bare monoclinic WO3(001), ordered monolayer of the carboxylic acid C3H6O2 (R-COOH → RCOO* + H*, R = ethyl, H* on a surface anion), 1.84 molecules per nm², 1 per cell; rev-vdW-DF2 (remark: this kind of calculation missed its lab check; such changes were mostly too negative; protons moved, so the layer isn't quite the equation's product); change in work function on coating (the step in the vacuum level, with no band bending): -1.43 eV
bare Ru(0001) substrate, ordered monolayer of the phosphonic acid C12H11O3P (R-PO(OH)2 → RPO3H* + ½ H2, R = biphenyl-4-yl), coverage 3.17 molecules nm⁻², 1 per surface cell; rev-vdW-DF2 (remark: this kind of calculation missed its lab check; such changes were mostly too negative); change in work function on coating: -1.53 eV